DFT results

At the LAK level, ordered MnS₀.₅Se₀.₅ (space group P-6m2, No. 187) ([1-100] axis strained uniaxially by +2%) shows a net moment of 0.0 μB per atom.
At the GGA-PBEsol level, Hf₂SnO₆ (space group Immm, No. 71) shows a calculated band gap of 1.9 eV.
At the r²SCAN level, AuBi₂Sb₂ (space group Aea2, No. 41) shows a density of states within about 0.2 eV of the Fermi level of 0.411 states/eV per atom.
According to SevenNet-l3i5 (machine-learned potential), Cu₆ZnBi (space group Pmm2, No. 25) has a volume of 15 Å³ per atom.
At the PBE0@PBE level, Ge₃ZrHf₂O₉ (space group P4/mmm, No. 123) shows a calculated band gap of 3.5 eV.
According to GGA-PBEsol, ordered W₀.₅Mo₀.₅Te₂ (space group P-6m2, No. 187) (remark: doubtful: it includes the strain energy of another functional's geometry) has an energy of formation of -0.1 eV per atom.
According to rigid-ion Morse (force field), Ba₂SnTiO₆ (space group Fm-3m, No. 225) (under biaxial strain of +2% in the (001) plane) (remark: without LO-TO splitting) has a top optical phonon of 779 cm⁻¹.
According to GGA-PBEsol, SnCdS₂ (space group R-3m, No. 166) has an energy of formation of -0.5 eV per atom.